DFT results

We ran PBE+D3(BJ) on TiMoSe2Te2 (P3m1) and found that its enthalpy of formation is -0.61 eV per atom. We ran r2SCAN meta-GGA on Sn9Si3O16 (C222) ((001) plane strained biaxially by +1.5%) and found that its energy relative to the unstrained structure is 3.968 meV/atom and its average in-plane normal stress (+ tensile, − compressive) is 2.693 GPa. We ran DFT (PBEsol) on LiMg6MnO8 (P4/mmm) ((100) plane strained biaxially by -2%) (remark: doubtful: the average over energy may be far from the value at the Fermi level itself, and can even change the other way) and found that its spin polarisation near the Fermi level is 35.90 %. We ran DFT-LDA on Hf3WO8 (Amm2) (remark: doubtful: it includes the strain energy of another functional's geometry) and found that its enthalpy of formation is -3.46 eV per atom.